DFT results

* Sn3K3Sb2As (space group Cmc21, #36): an optimally tuned hybrid (PBE-based) optimally tuned αSR 29.3 %, spread of the Wannier function used for tuning 6.10 Å²
* BiSeBr (space group P3m1, #156): an optimally tuned hybrid (PBE-based) optimally tuned αSR 22.7 %, spread of the Wannier function used for tuning 3.78 Å²
* elpasolite LaLiCs2Cl6: an optimally tuned hybrid (PBE-based) optimally tuned αSR 46.2 %, spread of the Wannier function used for tuning 1.69 Å²
* PbLaAlS4 (space group P21): an optimally tuned hybrid (PBE-based) optimally tuned αSR 27.5 %, spread of the Wannier function used for tuning 2.96 Å²